{"formula": "initially clean anatase TiO2(101) after substitution of 7.8 O atoms per nm², each by 2 F", "case": "reaction O(surface) + F2(g) → 2 F(surface) + 1/2 O2(g), 1.16 nm² surface cell", "xc": "RPBE//r2SCAN+rVV10", "remark": "not checked against measurements; a rebuilt layer, which a real surface needn't reach", "mean reaction energy (from zero up to this coverage) [eV]": -3.99}
{"formula": "initially unpassivated iridium (111) surface with iodine adsorbed to an areal density of 11.8 atoms/nm²", "case": "reaction 1/2 I2(g) → I(surface), 0.76 nm² surface cell", "xc": "r2SCAN+rVV10", "remark": "this method missed its lab check; a rebuilt layer, which a real surface needn't reach", "mean reaction energy (from zero up to this coverage) [eV]": -1.08, "mean reaction energy (from 7.9 per nm² up to this coverage) [eV]": -0.23}
{"formula": "initially bare RuAl(110), after adsorbing 23.9 O per nm²", "case": "reaction 1/2 O2(g) → O(surface), 1.00 nm² cell", "xc": "rev-vdW-DF2//r2SCAN+rVV10", "remark": "r2SCAN+rVV10 missed its lab check; a rebuilt layer, which a real surface needn't reach; r2SCAN+rVV10's magnetism here may be an artefact", "mean reaction energy (from zero up to this coverage) [eV]": -3.79, "mean reaction energy (from 16.0 per nm² up to this coverage) [eV]": -3.61}
{"formula": "rearranged form of bare β-Ga2O3(010), after adsorbing 2.9 H per nm²", "case": "reaction H(g) → H(surface), 1.37 nm² cell", "xc": "HSE06//r2SCAN+rVV10", "remark": "not checked against measurements; a rebuilt layer, which a real surface needn't reach", "mean reaction energy (from zero up to this coverage) [eV]": -2.90}
{"formula": "HF-modified hydroxylated α-quartz SiO2(0001), starting from 9.7 geminal silanols per nm² and adsorbing 1.4 HF per nm²", "case": "reaction HF(g) → HF(surface, split or whole), 1.44 nm² surface cell", "xc": "RPA@PBEsol//r2SCAN+rVV10", "remark": "not checked against measurements", "mean reaction energy (from zero up to this coverage) [eV]": -0.64}
{"formula": "rearranged form of hydroxylated hexagonal La2O3(0001), with OH, after replacing 5.0 OH per nm² by Cl", "case": "reaction OH(surface) + HCl(g) → Cl(surface) + H2O(g), 1.20 nm² cell", "xc": "RPBE//r2SCAN+rVV10", "remark": "not checked against measurements; a rebuilt layer, which a real surface needn't reach", "mean reaction energy (from zero up to this coverage) [eV]": -0.83, "mean reaction energy (from 2.5 per nm² up to this coverage) [eV]": -0.80}
{"formula": "initially bare Mo(100), after adsorbing 2.5 N per nm²", "case": "reaction 1/2 N2(g) → N(surface), 0.79 nm² cell", "xc": "RPBE//r2SCAN+rVV10", "remark": "r2SCAN+rVV10 missed its lab check; r2SCAN+rVV10's magnetism here may be an artefact", "mean reaction energy (from zero up to this coverage) [eV]": -2.04, "mean reaction energy (from 1.3 per nm² up to this coverage) [eV]": -2.18}
{"formula": "initially unpassivated copper (110) surface with bromine adsorbed to an areal density of 2.8 atoms/nm²", "case": "reaction Br(g) → Br(surface), 0.72 nm² surface cell", "xc": "rev-vdW-DF2//r2SCAN+rVV10", "remark": "r2SCAN+rVV10 missed its lab check", "mean reaction energy (from zero up to this coverage) [eV]": -3.27}
{"formula": "initially bare TiN(100), after adsorbing 5.6 F per nm²", "case": "reaction HF(g) → F(surface) + 1/2 H2(g), 0.71 nm² cell", "xc": "rev-vdW-DF2//r2SCAN+rVV10", "remark": "not checked against measurements", "mean reaction energy (from zero up to this coverage) [eV]": -1.50}
{"formula": "initially pristine wurtzite-phase ZnO (10-10) after 1 O → 2 F exchange at 0.7 O per nm²", "case": "reaction O(surface) + 2 HF(g) → 2 F(surface) + H2O(g), 1.34 nm² surface cell", "xc": "HSE06//r2SCAN+rVV10", "remark": "not checked against measurements", "mean reaction energy (from zero up to this coverage) [eV]": -1.54}
{"formula": "initially clean β-Si3N4(10-10) with 2.3 N/nm² replaced by Cl (3 Cl per N)", "case": "reaction N(surface) + 3/2 Cl2(g) → 3 Cl(surface) + 1/2 N2(g), 1.32 nm² surface cell", "xc": "r2SCAN+rVV10", "remark": "not checked against measurements; a rebuilt layer, which a real surface needn't reach", "mean reaction energy (from zero up to this coverage) [eV]": -6.89}
{"formula": "H-adsorbed AlN(10-10) (θ = 6.5 H/nm², initially adsorbate-free surface)", "case": "reaction H(g) → H(surface), 0.93 nm² surface cell", "xc": "RPBE//r2SCAN+rVV10", "remark": "not checked against measurements", "mean reaction energy (from zero up to this coverage) [eV]": -3.01}
{"formula": "initially unpassivated aluminum (100) surface with hydrogen adsorbed to an areal density of 9.4 atoms/nm²", "case": "reaction 1/2 H2(g) → H(surface), 1.27 nm² surface cell", "xc": "r2SCAN+rVV10", "remark": "this method missed its lab check", "mean reaction energy (from zero up to this coverage) [eV]": -0.05, "mean reaction energy (from 6.3 per nm² up to this coverage) [eV]": -0.08}
{"formula": "Si0.5Ge0.5(100)-(2×1), with one H on each dimer atom, after replacing 0.8 H per nm² by F", "case": "reaction H(surface) + HF(g) → F(surface) + H2(g), 1.23 nm² cell", "xc": "RPA@PBEsol//r2SCAN+rVV10", "remark": "r2SCAN+rVV10 missed its lab check on metals; one random arrangement of the alloy", "mean reaction energy (from zero up to this coverage) [eV]": -0.97}
{"formula": "initially clean Ge(100)-p(2×2) with buckled dimers after adsorption of 9.4 F atoms per nm²", "case": "reaction HF(g) → F(surface) + 1/2 H2(g), 1.28 nm² surface cell", "xc": "HSE06//r2SCAN+rVV10", "remark": "r2SCAN+rVV10 missed its lab check on metals; a rebuilt layer, which a real surface needn't reach", "mean reaction energy (from zero up to this coverage) [eV]": -0.59}
{"formula": "initially bare diamond(100), with symmetric dimers (2×1), after adsorbing 4.0 F per nm²", "case": "reaction HF(g) → F(surface) + 1/2 H2(g), 1.01 nm² cell", "xc": "RPBE//r2SCAN+rVV10", "remark": "r2SCAN+rVV10 missed its lab check on metals; r2SCAN+rVV10's magnetism here may be an artefact", "mean reaction energy (from zero up to this coverage) [eV]": -0.80}